Cu2GeS3 in Cm
functional: SOGGA11
density of electronic states g(E) within roughly 0.4 eV on either side of the Fermi level: 0.362 states/eV per atom

Ru-Cu-Al compound Ru₂Cu₇Al₃ in I-4m2, tetragonal, under biaxial strain of +3% in the (001) plane, other dimensions fixed
functional: BEEF-vdW
density of electronic states g(E) within roughly 0.4 eV on either side of the Fermi level: 0.467 states/eV per atom
spin polarization around the Fermi energy: -6.98 %
maximum site-projected spin moment: 0.401 μ_B

yttrium chromium oxide Y₃Cr₅O₁₂ in Ia-3d, cubic
functional: DFT (PBEsol)
density of electronic states g(E) within roughly 0.4 eV on either side of the Fermi level: 0.390 states/eV per atom
spin polarization around the Fermi energy: 93.97 %
G_H: 25.02 GPa
isotropic Young's modulus in the Voigt–Reuss–Hill (VRH) scheme: 71.35 GPa
stiffness matrix element C11: 178.3 GPa
stiffness matrix element C12: 152.1 GPa

Ti4NbW3Cu4 in P-1, at 2.5 GPa
functional: DFT (r2SCAN)
density of electronic states g(E) within roughly 0.4 eV on either side of the Fermi level: 0.628 states/eV per atom

Mn-Fe-Ni compound MnFe₄Ni₁₅ in P4/mmm, tetragonal
functional: SOGGA
density of electronic states g(E) within roughly 0.4 eV on either side of the Fermi level: 0.859 states/eV per atom
spin polarization around the Fermi energy: -45.55 %
maximum site-projected spin moment: 3.304 μ_B

Hf-Au-Mn compound HfAuMn in I4mm, tetragonal
functional: DFT (r2SCAN)
remark: not the ground state
density of electronic states g(E) within roughly 0.4 eV on either side of the Fermi level: 0.498 states/eV per atom
G_H: 55.42 GPa
isotropic Young's modulus in the Voigt–Reuss–Hill (VRH) scheme: 145.8 GPa
frequency of the highest optical mode at Γ in the computed cell: 205.8 cm⁻¹
maximum site-projected spin moment: 3.823 μ_B
isotropic Poisson ratio (VRH): 0.315

cesium potassium oxide Cs₃KO₈ in C2, monoclinic, in the Cs₃RbO₈ lattice
functional: DFT-LDA
density of electronic states g(E) within roughly 0.4 eV on either side of the Fermi level: 1.294 states/eV per atom

Cd₃SeTe₂ in P-3m1, trigonal, in the Sn₃SeTe₂ lattice
functional: r2SCAN-L
density of electronic states g(E) within roughly 0.4 eV on either side of the Fermi level: 0.405 states/eV per atom

Ti-Ta-Ru compound Ti₅TaRu₆ in Cmmm, orthorhombic, -1% (100) biaxial strain
functional: AM05
density of electronic states g(E) within roughly 0.4 eV on either side of the Fermi level: 0.484 states/eV per atom

cobalt gold copper nitride Co₂AuCuN in P4/mmm, tetragonal
functional: WC
remark: not the ground state
density of electronic states g(E) within roughly 0.4 eV on either side of the Fermi level: 1.208 states/eV per atom
maximum site-projected spin moment: 0.490 μ_B
MCA energy (positive for easy-axis anisotropy): 0.041 meV atom⁻¹
MCA energy density (+ easy axis, − easy plane): 0.598 MJ/m³
local orbital moment on the most magnetic species: 0.050 μ_B

Fe-Ru-Au compound Fe₂Ru₉Au in P4/mmm, tetragonal
functional: DFT (PBEsol)
density of electronic states g(E) within roughly 0.4 eV on either side of the Fermi level: 1.116 states/eV per atom
spin polarization around the Fermi energy: -4.76 %
maximum site-projected spin moment: 1.116 μ_B

Ti12CO3N2 in Cmm2
functional: hybrid DFT (HSE06)
density of electronic states g(E) within roughly 0.4 eV on either side of the Fermi level: 0.369 states/eV per atom

ScCoGeC in Pmc2₁, orthorhombic
functional: BEEF-vdW
density of electronic states g(E) within roughly 0.4 eV on either side of the Fermi level: 0.581 states/eV per atom

Co-Ni-Cu-Al compound CoNi₂Cu₃Al₆ in Pm, monoclinic, +4.5% (001) biaxial strain
functional: DFT-LDA
density of electronic states g(E) within roughly 0.4 eV on either side of the Fermi level: 0.353 states/eV per atom
maximum site-projected spin moment: 0.000 μ_B

CH4Bi2O in P-421m, at 3 GPa
functional: r2SCAN+rVV10
density of electronic states g(E) within roughly 0.4 eV on either side of the Fermi level: 0.171 states/eV per atom

Co-Au-Cu-Sn compound CoAuCu₄Sn₆ in P-3m1, trigonal, at 10 gigapascals
functional: DFT (PBEsol)
density of electronic states g(E) within roughly 0.4 eV on either side of the Fermi level: 0.376 states/eV per atom

La-Sc-Al compound LaScAl₄ in Pmma, orthorhombic
functional: DFT (r2SCAN)
density of electronic states g(E) within roughly 0.4 eV on either side of the Fermi level: 0.512 states/eV per atom

BaRuPtO6 in P-31c
functional: DFT (r2SCAN)
density of electronic states g(E) within roughly 0.4 eV on either side of the Fermi level: 0.313 states/eV per atom
spin polarization around the Fermi energy: 81.19 %
maximum site-projected spin moment: 1.514 μ_B
energy relative to the P312 ordering: 0.005 meV atom⁻¹

La₂PdPtGa₄Al₈ in I4/mmm, tetragonal
functional: hybrid DFT (HSE06)
density of electronic states g(E) within roughly 0.4 eV on either side of the Fermi level: 0.180 states/eV per atom
G_H: 53.14 GPa
isotropic Young's modulus in the Voigt–Reuss–Hill (VRH) scheme: 134.9 GPa
stiffness matrix element C11: 147.6 GPa
stiffness matrix element C12: 73.92 GPa
stiffness matrix element C13: 67.38 GPa

Mg-Fe-Pd compound MgFePd₆ in Cmcm, orthorhombic
functional: vdW-DF2
density of electronic states g(E) within roughly 0.4 eV on either side of the Fermi level: 0.940 states/eV per atom
spin polarization around the Fermi energy: -25.62 %
maximum site-projected spin moment: 3.109 μ_B

scandium rhodium cobalt silicide ScRhCoSi₂ in C2, monoclinic
functional: DFT (PBEsol)
density of electronic states g(E) within roughly 0.4 eV on either side of the Fermi level: 0.513 states/eV per atom

Si₂CP₄ in Aea2, orthorhombic, [010], [100] shear strain component = +1.8%
functional: optB88-vdW
density of electronic states g(E) within roughly 0.4 eV on either side of the Fermi level: 0.136 states/eV per atom
E_strained − E_unstrained: 0.075 meV atom⁻¹
shear stress component: 0.060 GPa

hafnium titanium selenide HfTi₂Se₆ in P-31c, trigonal
functional: v2-sregTM
density of electronic states g(E) within roughly 0.4 eV on either side of the Fermi level: 0.282 states/eV per atom

Pd-Ag-Bi compound Pd₉AgBi₂ in P4/mmm, tetragonal, at 8 gigapascals
functional: DFT (PBEsol)
density of electronic states g(E) within roughly 0.4 eV on either side of the Fermi level: 0.615 states/eV per atom